DFT results

Cu<sub>6</sub>Si [R-3m, rhombohedral] | r2SCAN | formation energy from the elements -0.01 eV/atom
CsAgF<sub>4</sub> [P4/mmm, tetragonal] | r2SCAN | formation energy from the elements -1.90 eV/atom
Rb<sub>2</sub>GeH<sub>5</sub>F [I4mm, tetragonal] | HSE06 | formation energy from the elements -0.54 eV/atom
GeBiS [C2/m, monoclinic] | MACE-MPA-0 (machine-learned potential) (remark: doubtful: it includes the strain energy of another functional's geometry) | formation energy from the elements -0.13 eV/atom
WPtNi<sub>6</sub> [P4/mmm, tetragonal] | AM05 (remark: doubtful: it includes the strain energy of another functional's geometry) | formation energy from the elements -0.10 eV/atom
Pd3Au2AgPb2 [Amm2] | PBEsol | formation energy from the elements -0.09 eV/atom
BaAu<sub>2</sub>Si [P6<sub>3</sub>/mmc, hexagonal] | LDA (remark: doubtful: it includes the strain energy of another functional's geometry) | formation energy from the elements -0.48 eV/atom
CuCo<sub>4</sub>NiGa<sub>2</sub> [R-3m, rhombohedral] | SevenNet-l3i5 (machine-learned potential) | formation energy from the elements -0.09 eV/atom
YGaN<sub>2</sub> [P3m1, trigonal] | LDA | formation energy from the elements -1.10 eV/atom
C<sub>4</sub>H<sub>10</sub>S [P1, triclinic] | optB88-vdW (remark: doubtful: it includes the strain energy of another functional's geometry) | formation energy from the elements -0.17 eV/atom
Ti<sub>2</sub>TaNbCo<sub>2</sub>Al<sub>10</sub> [I4/mmm, tetragonal] | GAM | formation energy from the elements -0.24 eV/atom
BaPd<sub>2</sub>Al<sub>5</sub> [Immm, orthorhombic] | r2SCAN | formation energy from the elements -0.64 eV/atom